Calculated properties

DFT (r2SCAN) gives a pair made of a substitutional Li impurity at the Ga site and interstitial H in beta-Ga2O3 (on the Ga site with 4 O neighbours at a mean 1.84 Å, net spin 2 μB at charge +1 and 1 μB at charge 0) (remark: such energies were too low in their lab check) a vertical luminescence energy for conduction-band electron capture, initial defect charge +1 of 1.86 eV. HISS predicts that a pair made of a substitutional Ti impurity at the Hf site and interstitial N in monoclinic HfO2 (space group P2_1/c) (net spin 0 μB at charge +1 and 1 μB at charge 0, in a metastable form at charge 0) (remark: one charge is never the lowest (negative U); the host also self-traps holes; such values missed their lab check) has a vertical emission energy for radiative hole capture at charge state 0 of 2.73 eV and an E_abs for hole photoemission to the valence band from q = +1 (vertical) of 4.83 eV.